| crystal | space group | case | method | remark | formation energy [eV] |
|---|---|---|---|---|---|
| cubic Li2CaGe | Fm-3m | neutral Li vacancy, 64-atom simulation cell, with respect to the elemental phases | optB86b-vdW | doubtful: it includes the strain energy of another functional's geometry | -0.33 |
| triclinic TiNb4WC4 | P-1 | neutral Nb vacancy (site 2 of 2), 30-atom simulation cell, with respect to the elemental phases | SCAN+rVV10 | doubtful: it includes the strain energy of another functional's geometry | 4.29 |
| RbSbTe2 | R-3m | neutral F interstitial, 28-atom cell, from the pure elements | SCAN+rVV10 | doubtful: it includes the strain energy of another functional's geometry | -2.77 |
| tetragonal W2Ir3Zn | P4/mmm | neutral N interstitial, 24-atom simulation cell, with respect to the elemental phases | optPBE-vdW | doubtful: it includes the strain energy of another functional's geometry | 1.27 |
| orthorhombic SnGe2 | Pmm2 | neutral Ge vacancy (site 8 of 8), Sn-rich case, periodic cell with 24 atoms | HSE06 | doubtful: it includes the strain energy of another functional's geometry | 1.92 |
| triclinic H2CuSeO5 | P-1 | neutral H vacancy (site 2 of 2), 36-atom simulation cell, with respect to the elemental phases | HSE06 | doubtful: it includes the strain energy of another functional's geometry | 3.46 |
| triclinic In3Al3P2Sb4 | P1 | neutral Sb vacancy (site 3 of 4), 24-atom simulation cell, with respect to the elemental phases | WC | doubtful: it includes the strain energy of another functional's geometry | 1.81 |
| monoclinic Cd2HgZn2Te5 | Cm | neutral Cd vacancy (site 2 of 2), 30-atom simulation cell, with respect to the elemental phases | LAK | doubtful: it includes the strain energy of another functional's geometry | 2.06 |
| rhombohedral YScCSe | R3m | neutral Xe interstitial, 64-atom simulation cell, with respect to the elemental phases | r2SCAN+SOC | doubtful: it includes the strain energy of another functional's geometry | 9.28 |
| triclinic InGa7P2As6 | P1 | neutral As vacancy (site 1 of 6), 32-atom simulation cell, with respect to the elemental phases | PBEsol | - | 2.39 |
| Ca3AuIn3Ge2 | P31m | neutral Au-on-In antisite, 27-atom cell, from the pure elements | MS1 | doubtful: it includes the strain energy of another functional's geometry | -0.18 |
| trigonal Ba3Ti2SnO9 | P-3m1 | neutral interstitial O, 30-atom simulation cell, with respect to the elemental phases | r2SCAN | - | 1.95 |
| Ca2InGaN2 | P4mm | neutral Ga-on-N antisite (next to 1 Ga), 24-atom cell, from the pure elements | PBEsol | doubtful | 4.05 |
| YNi2Al3 | P6/mmm | neutral Y vacancy (18-fold site), 36-atom cell, from the pure elements | PBEsol | - | 4.30 |
| monoclinic InGaAl4As6 | Cm | neutral As vacancy (site 2 of 6), 36-atom simulation cell, with respect to the elemental phases | vdW-DF-C09 | doubtful: it includes the strain energy of another functional's geometry | 3.20 |
| rhombohedral BaCaRu2O8 | R-3 | neutral O vacancy (3-fold site), 36-atom simulation cell, with respect to the elemental phases | HSE06 | doubtful: it includes the strain energy of another functional's geometry | 1.64 |
| zinc-blende GaSb | - | neutral Li interstitial, Sb-rich case, periodic cell with 32 atoms | PBEsol | - | -0.12 |
| ilmenite CdSnO3 | R-3 | neutral Cd vacancy, 40-atom simulation cell, with respect to the elemental phases | HSE06 | doubtful: it includes the strain energy of another functional's geometry | 7.27 |
| tetragonal SrMgIrGe2 | I-4m2 | neutral Ge antisite on the Ir site, 25-atom simulation cell, with respect to the elemental phases | PBEsol | - | 0.01 |
| trigonal Hf3Zr2SSe9 | P3m1 | neutral Hf antisite on the Zr site (site 2 of 2), 45-atom simulation cell, with respect to the elemental phases | r2SCAN+D3(BJ) | - | 0.07 |
| triclinic Hf2Ti2N3 | P-1 | neutral N vacancy (next to 3 Hf and 3 Ti), 35-atom simulation cell, with respect to the elemental phases | HSE06 | doubtful: it includes the strain energy of another functional's geometry | 3.65 |
| tetragonal RhCu | I41/amd | neutral Rh antisite on the Cu site, Cu-rich case, periodic cell with 32 atoms | r2SCAN | - | -0.19 |
| monoclinic Ag2HgSiSe2Te2 | C2 | neutral Cu interstitial, 32-atom simulation cell, with respect to the elemental phases | vdW-DF-cx | doubtful: it includes the strain energy of another functional's geometry | 0.82 |
| monoclinic NbWS3Se | Pm | neutral Se vacancy, 36-atom simulation cell, with respect to the elemental phases | PET-OMAD-S (machine-learned potential) | doubtful: it includes the strain energy of another functional's geometry | 3.32 |